Computed values

When tetragonal Bi2OS2(001) on cubic MnSe(100) is calculated with r2SCAN+rVV10, the work of separation is 0.844 J/m², the shortest distance across is 2.68 Å and the interface dipole is -0.243 eV.

We ran r2SCAN+rVV10 on cubic RbF(100) on rhombohedral NaLuS2(10-14) and found that its work of separation is 0.750 J/m², its shortest distance across is 2.19 Å and its interface dipole is -3.16 eV.

We ran r2SCAN+rVV10 on P-62m Pd2Si(10-10) on Fm-3m LaMg3(100) and found that its work of separation is 2.67 J/m², its shortest distance across is 2.54 Å and its contact potential is 1.68 eV.

When orthorhombic Ca2SnO4(101) on cubic GaAs(110) is calculated with r2SCAN+rVV10, the work of separation is 0.863 J/m², the shortest distance across is 1.88 Å and the interface dipole is -1.93 eV.

We ran r2SCAN+rVV10 on cubic Al(110) on orthorhombic Ru5Si3(110) and found that its work of separation is 4.25 J/m², its shortest distance across is 2.36 Å and its contact potential is -0.518 eV.

We ran r2SCAN+rVV10 on Pca21 ZrO2(100) on P-421m BaSe3(001) and found that its work of separation is 0.637 J/m², its shortest distance across is 2.57 Å and its interface dipole is -0.148 eV.

We ran r2SCAN+rVV10 on the interface between CuAu(101) and MgO(001) (remark: this method failed a lab check: a work of adhesion's change between two substrates) and found that its work of separation is 0.710 J/m², its work of adhesion (at most twice the metal's surface energy) is 0.715 J/m² and its contact angle is 119 degrees.

When cubic Nb(100) on orthorhombic Gd3NbO7(010) is calculated with r2SCAN+rVV10 (remark: this method failed a lab check: work of separation), the work of separation is 1.27 J/m².

When Fddd RuAl2(101) on Pnma BaBr2(001) is calculated with r2SCAN+rVV10, the work of separation is 0.554 J/m², the shortest distance across is 2.76 Å and the interface dipole is 1.04 eV.

We ran r2SCAN+rVV10 on F-43m CuI(110) on P63mc CdS(11-20) and found that its work of separation is 0.315 J/m², its shortest distance across is 2.17 Å and its interface dipole is 0.179 eV.

We ran r2SCAN+rVV10 on P63/mmc NbSe2(0001) on P63/mmc TiSe(10-10) and found that its work of separation is 0.395 J/m², its shortest distance across is 2.87 Å and its contact potential is 1.77 eV.

We ran r2SCAN+rVV10 on tetragonal CuGaTe2(103) on orthorhombic Sb2S3(100) and found that its work of separation is 0.257 J/m², its shortest distance across is 2.30 Å and its interface dipole is 0.327 eV.